DFT results

HSE06 (partly with r2SCAN force constants) + T-matrix and Boltzmann transport predicts that interstitial Na ($\mathrm{Na_{i}}$) in cubic magnesium oxide (MgO) [Fm$\bar{3}$m] (charge +1, no free-carrier scattering, 1e20 defects/cm³) (remark: the same calculation in r2SCAN missed its lab check on dopants that give free carriers; the defect's scattering is probably a little low; may not be converged in the phonon mesh) has a κ$_{lat}$(200 K) of 48.0 W/(m·K), a κ$_{lat}$(400 K) of 27.6 W/(m·K) and a κ$_{lat}$(600 K) of 19.0 W/(m·K).
PBEsol (partly with r2SCAN force constants) + T-matrix and Boltzmann transport gives interstitial Cu ($\mathrm{Cu_{i}}$) in cubic gallium antimonide (charge +1, no free-carrier scattering, 1e20 defects/cm³) (remark: the same calculation in r2SCAN missed its lab check on dopants that give free carriers; the defect's scattering is probably a little low; the host's gap nearly or wholly closes in this functional) a κ$_{lat}$(200 K) of 26.8 W/(m·K), a κ$_{lat}$(400 K) of 14.3 W/(m·K) and a κ$_{lat}$(600 K) of 9.41 W/(m·K).
HSE06 (partly with r2SCAN force constants) + T-matrix and Boltzmann transport gives a Cr-for-Ge substitution (CrGe) in zinc-blende GeSi (ordered model, charge -1, 3 unpaired electrons, no free-carrier scattering, 1e20 defects/cm³) (remark: the same calculation in r2SCAN missed its lab check on dopants that give free carriers; leaves out scattering by the defect's spin or reorientation; rough, as its electronic state depends on the k-points; the real, disordered material conducts heat much less well; rough, as an atom is too loosely held to be harmonic) a κ$_{lat}$(200 K) of 26.6 W/(m·K), a κ$_{lat}$(400 K) of 21.8 W/(m·K) and a κ$_{lat}$(600 K) of 18.5 W/(m·K).
PBEsol (partly with r2SCAN force constants) + T-matrix and Boltzmann transport predicts that interstitial Ni ($\mathrm{Ni_{i}}$) in zinc-blende aluminum phosphide [F$\bar{4}$3m] (neutral, 1e20 defects/cm³) (remark: the same calculation in r2SCAN missed its lab check) has a κ$_{lat}$(200 K) of 62.8 W/(m·K), a κ$_{lat}$(400 K) of 34.2 W/(m·K) and a κ$_{lat}$(600 K) of 23.5 W/(m·K).
r2SCAN + T-matrix and Boltzmann transport gives a Ba-for-C substitution (BaC) in 4H-silicon carbide (4H polytype, hexagonal (h) C site, charge +2, 2 unpaired electrons, no free-carrier scattering, 1e20 defects/cm³, averaged over directions) (remark: this method missed its lab check on dopants that give free carriers; the defect's scattering is probably a little low; leaves out scattering by the defect's spin or reorientation) a κ$_{lat}$(200 K) of 177 W/(m·K), a κ$_{lat}$(400 K) of 106 W/(m·K) and a κ$_{lat}$(600 K) of 79.6 W/(m·K).
r2SCAN + T-matrix and Boltzmann transport predicts that a B-for-In substitution (BIn) in bixbyite indium oxide (C2-symmetric In site, charge +2, B relaxed off the site, no free-carrier scattering, 1e20 defects/cm³) (remark: this method missed its lab check on dopants that give free carriers; the defect's scattering is probably a little low) has a κ$_{lat}$(200 K) of 14.3 W/(m·K), a κ$_{lat}$(400 K) of 7.56 W/(m·K) and a κ$_{lat}$(600 K) of 5.40 W/(m·K).
HSE06 (partly with r2SCAN force constants) + T-matrix and Boltzmann transport predicts that interstitial Zn ($\mathrm{Zn_{i}}$) in zinc-blende boron nitride (neutral, 1e20 defects/cm³) (remark: the same calculation in r2SCAN missed its lab check; from a small supercell, whose images affect the defect strongly) has a κ$_{lat}$(200 K) of 318 W/(m·K), a κ$_{lat}$(400 K) of 210 W/(m·K) and a κ$_{lat}$(600 K) of 194 W/(m·K).
PBEsol (partly with r2SCAN force constants) + T-matrix and Boltzmann transport predicts that a Ni-for-In substitution (NiIn) in ZB indium arsenide (neutral, 3 unpaired electrons, 1e20 defects/cm³) (remark: the same calculation in r2SCAN missed its lab check; leaves out scattering by the defect's spin or reorientation; the change in the bonds probably reaches beyond the atoms calculated; from a small supercell, whose images affect the defect strongly; the host's gap nearly or wholly closes in this functional; sensitive to a small gap between the defect's levels) has a κ$_{lat}$(200 K) of 19.7 W/(m·K), a κ$_{lat}$(400 K) of 10.3 W/(m·K) and a κ$_{lat}$(600 K) of 6.75 W/(m·K).
HSE06 (partly with r2SCAN force constants) + T-matrix and Boltzmann transport predicts that interstitial Al ($\mathrm{Al_{i}}$) in wurtzite gallium nitride (charge +1, no free-carrier scattering, 1e20 defects/cm³, averaged over directions) (remark: the same calculation in r2SCAN missed its lab check on dopants that give free carriers; the defect's scattering is probably a little low; rough, as an atom is too loosely held to be harmonic) has a κ$_{lat}$(200 K) of 120 W/(m·K), a κ$_{lat}$(400 K) of 70.4 W/(m·K) and a κ$_{lat}$(600 K) of 52.7 W/(m·K).
r2SCAN + T-matrix and Boltzmann transport predicts that Hf on Al's site in α-Al2O3 [R-3c] (charge -1, no free-carrier scattering, 1e20 defects/cm³, averaged over directions) (remark: this method missed its lab check on dopants that give free carriers; the defect's scattering is probably a little low; may not be converged in the phonon mesh) has a κ$_{lat}$(200 K) of 34.1 W/(m·K), a κ$_{lat}$(400 K) of 18.4 W/(m·K) and a κ$_{lat}$(600 K) of 13.2 W/(m·K).
PBEsol (partly with r2SCAN force constants) + T-matrix and Boltzmann transport predicts that Si on Zn's site in zinc-blende ZnSe [F-43m] (charge +2, no free-carrier scattering, 1e20 defects/cm³) (remark: the same calculation in r2SCAN missed its lab check on dopants that give free carriers; the defect's scattering is probably a little low) has a κ$_{lat}$(200 K) of 21.4 W/(m·K), a κ$_{lat}$(400 K) of 10.7 W/(m·K) and a κ$_{lat}$(600 K) of 6.91 W/(m·K).
PBEsol (partly with r2SCAN force constants) + T-matrix and Boltzmann transport predicts that a Bi-for-Si substitution (BiSi) in β-silicon nitride (charge -1, Bi relaxed off the site, like an interstitial beside a vacancy, no free-carrier scattering, 1e20 defects/cm³, averaged over directions) (remark: the same calculation in r2SCAN missed its lab check on dopants that give free carriers; the defect's scattering is probably a little low; this method makes the pure crystal's conductivity far too high) has a κ$_{lat}$(200 K) of 51.3 W/(m·K), a κ$_{lat}$(400 K) of 38.0 W/(m·K) and a κ$_{lat}$(600 K) of 30.2 W/(m·K).
HSE06 (partly with r2SCAN force constants) + T-matrix and Boltzmann transport predicts that a Sn-for-Te substitution (SnTe) in cubic zinc telluride (ZnTe) [F$\bar{4}$3m] (charge -2, no free-carrier scattering, 1e20 defects/cm³) (remark: the same calculation in r2SCAN missed its lab check on dopants that give free carriers; the defect's scattering is probably a little low; the change in the bonds probably reaches beyond the atoms calculated) has a κ$_{lat}$(200 K) of 18.9 W/(m·K), a κ$_{lat}$(400 K) of 9.93 W/(m·K) and a κ$_{lat}$(600 K) of 6.42 W/(m·K).
r2SCAN + T-matrix and Boltzmann transport gives a substitutional Te impurity (TeGe) in diamond-cubic germanium [Fd$\bar{3}$m] (neutral, 1e20 defects/cm³) (remark: this method missed its lab check; sensitive to a small gap between the defect's levels) a κ$_{lat}$(200 K) of 51.9 W/(m·K), a κ$_{lat}$(400 K) of 29.4 W/(m·K) and a κ$_{lat}$(600 K) of 20.7 W/(m·K).
PBEsol (partly with r2SCAN force constants) + T-matrix and Boltzmann transport predicts that Si on O's site in β-Ga2O3 [C2/m] (threefold (two tetrahedral Ga neighbors) O site, neutral, Si relaxed off the site, 1e20 defects/cm³, averaged over directions) (remark: the same calculation in r2SCAN missed its lab check) has a κ$_{lat}$(200 K) of 19.5 W/(m·K), a κ$_{lat}$(400 K) of 10.1 W/(m·K) and a κ$_{lat}$(600 K) of 6.91 W/(m·K).
HSE06 (partly with r2SCAN force constants) + T-matrix and Boltzmann transport gives Mn on Zn's site in wurtzite ZnO [P63mc] (neutral, 5 unpaired electrons, 1e20 defects/cm³, averaged over directions) (remark: the same calculation in r2SCAN missed its lab check; leaves out scattering by the defect's spin or reorientation) a κ$_{lat}$(200 K) of 89.6 W/(m·K), a κ$_{lat}$(400 K) of 36.2 W/(m·K) and a κ$_{lat}$(600 K) of 21.6 W/(m·K).